First-principles data

According to HSE06, Y on Ge's site in diamond-cubic Ge (space group Fd-3m) (at the measured lattice, charge 0, spin 1/2, about C3v symmetry, nucleus: Ge with 4 Ge at 2.43 to 2.61 Å and 1 Y at 2.92 Å, 5.68 Å from the atom with the most spin, mean of 3 alike) (remark: this charge is never the stable one; probably depends on the cell's size; sensitive to the k-mesh; the isotropic part lacks core polarization) has an isotropic ⁷³Ge hyperfine coupling a of -6.51 MHz and an axial ⁷³Ge hyperfine coupling b (A∥ = a + 2b) of -1.90 MHz.